According to LAK on r2SCAN geometries, an O atom (bonded to 3 Ga; 3.45 Å from the defect) at an O vacancy (charge +2; the missing O was bonded to 2 Ga and 1 Zn; nearest metals Ga at 1.8 Å, Zn at 2.3 Å, Ga at 2.4 Å, Ga at 3.1 Å and Ga at 3.1 Å) in amorphous Ga-Zn-O with Ga:Zn = 2:1 (remark: such values missed their lab check; a learned potential made the glass) has a C_Q(¹⁷O) of 5.14 MHz.

At the LAK on r2SCAN geometries level, an O atom (bonded to 1 Ga and 3 Zn; 3.64 Å from the defect) at an O vacancy (charge 0; the missing O was bonded to 1 Ga and 3 Zn; nearest metals Zn at 1.4 Å, Zn at 1.8 Å, Zn at 1.8 Å, Ga at 3.2 Å and Zn at 3.2 Å) in amorphous Ga-Zn-O with Ga:Zn = 1:2 (remark: such values missed their lab check; a learned potential made the glass; includes a lasting rearrangement of the glass; the sign means little, as η is near 1) shows a C_Q(¹⁷O) of -2.46 MHz.

According to r2SCAN, an O atom (bonded to 2 In and 2 Zn; 2.99 Å from the defect) at interstitial H (charge -1; as a hydroxyl; nearest metals Zn at 2.5 Å, In at 2.8 Å, Zn at 2.9 Å, Zn at 3.1 Å and In at 3.1 Å) in amorphous In-Zn-O with In:Zn = 1:2 (remark: such values missed their lab check; a learned potential made the glass; it may ionize in a larger cell; metals trap two of the electrons, and in HSE06 such forms are almost never as stable as charge +1) has a C_Q(¹⁷O) of -3.80 MHz and an asymmetry ηQ of the quadrupole coupling tensor of 0.68.

At the HSE06 on r2SCAN geometries level, an O atom (bonded to 3 Ga; 2.72 Å from the defect) at interstitial H (charge -1; as a hydroxyl; nearest metals Ga at 2.4 Å, Ga at 2.4 Å, Ga at 2.6 Å, Ga at 2.6 Å and Ga at 2.6 Å) in amorphous Ga2O3 (remark: such values missed their lab check; a learned potential made the glass; metals trap two of the electrons; includes a lasting rearrangement of the glass) shows a C_Q(¹⁷O) of 5.57 MHz.

According to HSE06 on r2SCAN geometries, an O atom (bonded to 3 Ga; 3.99 Å from the defect) at an O vacancy (charge 0; the missing O was bonded to 3 In and 1 Ga; nearest metals In at 1.7 Å, Ga at 2.1 Å, In at 2.3 Å, In at 2.4 Å and Ga at 3.0 Å) in amorphous In-Ga-O with In:Ga = 1:2 (remark: such values missed their lab check; a learned potential made the glass) has a C_Q(¹⁷O) of 5.29 MHz.

According to HSE06 on r2SCAN geometries, an O atom (bonded to 3 In and 1 Zn; 3.16 Å from the defect) at an O vacancy holding two H (charge 0; as two H on metals; the missing O was bonded to 2 In and 1 Zn; nearest metals Zn at 2.0 Å, In at 2.2 Å, In at 2.5 Å, Zn at 2.7 Å and In at 3.5 Å) in amorphous In-Zn-O with In:Zn = 5:1 (remark: such values missed their lab check; a learned potential made the glass; includes a lasting rearrangement of the glass) has a C_Q(¹⁷O) of 3.60 MHz.

According to HSE06 on r2SCAN geometries, an O atom (bonded to 3 Ga and 1 Zn; 2.90 Å from the defect) at an O vacancy holding two H (charge +2; as one H on metal and a hydroxyl; the missing O was bonded to 3 Ga; nearest metals Ga at 1.9 Å, Ga at 2.0 Å, Ga at 2.1 Å, Zn at 3.0 Å and Ga at 3.1 Å) in amorphous Ga-Zn-O with Ga:Zn = 5:1 (remark: such values missed their lab check; a learned potential made the glass) has a C_Q(¹⁷O) of 4.94 MHz.

According to HSE06 on r2SCAN geometries, an O atom (bonded to 3 In and 1 Zn; 3.71 Å from the defect) at an O vacancy holding two H (charge 0; as two H on metals; the missing O was bonded to 3 In and 1 Zn; nearest metals In at 2.1 Å, In at 2.1 Å, Zn at 2.3 Å, In at 2.5 Å and Zn at 2.9 Å) in amorphous multicomponent oxide with In, Ga and Zn cations in a mole ratio of 3:1:1 (remark: such values missed their lab check; a learned potential made the glass) has a C_Q(¹⁷O) of -2.86 MHz.

According to LAK on r2SCAN geometries, an O atom (bonded to 1 In and 3 Zn; 2.56 Å from the defect) at an O vacancy with one H 2.1 Å away (charge -1; as H on metal; the missing O was bonded to 1 Ga and 3 Zn; the metals nearest to the vacant site are Ga at 1.5 Å, Zn at 1.7 Å, Zn at 1.8 Å, Zn at 2.0 Å and Zn at 3.3 Å) in amorphous multicomponent oxide with In, Ga and Zn cations in a mole ratio of 1:1:2 (remark: such values missed their lab check; a learned potential made the glass; it may ionize in a larger cell; metals trap two of the electrons, and in HSE06 such forms are almost never as stable as charge +1) has a C_Q(¹⁷O) of -2.15 MHz.

According to r2SCAN, an O atom (bonded to 1 In and 3 Zn; 2.95 Å from the defect) at interstitial H (charge -1; as a hydroxyl; nearest metals Zn at 2.3 Å, Zn at 2.4 Å, Zn at 2.4 Å, In at 2.7 Å and Zn at 2.8 Å) in amorphous In-Zn oxide (In:Zn = 1:3) (remark: such values missed their lab check; a learned potential made the glass; it may ionize in a larger cell; metals trap two of the electrons, and in HSE06 such forms are almost never as stable as charge +1; includes a lasting rearrangement of the glass; the sign means little, as η is near 1) has a C_Q(¹⁷O) of 2.67 MHz and an asymmetry ηQ of the quadrupole coupling tensor of 0.98.

At the r2SCAN level, an O atom (bonded to 3 Ga; 2.94 Å from the defect) at interstitial H (charge -1; as a hydroxyl; nearest metals Zn at 2.4 Å, Ga at 2.5 Å, In at 2.6 Å, Zn at 2.7 Å and Zn at 2.7 Å) in amorphous In-Ga-Zn oxide (In:Ga:Zn = 1:4:1) (remark: such values missed their lab check; a learned potential made the glass; it may ionize in a larger cell; metals trap two of the electrons, and in HSE06 such forms are almost never as stable as charge +1) shows a C_Q(¹⁷O) of 5.78 MHz and an asymmetry ηQ of the quadrupole coupling tensor of 0.10.

According to LAK on r2SCAN geometries, an O atom (bonded to 2 In and 1 Ga at 1.94 to 2.13 Å) in amorphous multicomponent oxide with In, Ga and Zn cations in a mole ratio of 4:1:1 (melt-quench model no. 5, without defects) (remark: such values missed their lab check; a learned potential made the glass) has a C_Q(¹⁷O) of 5.45 MHz.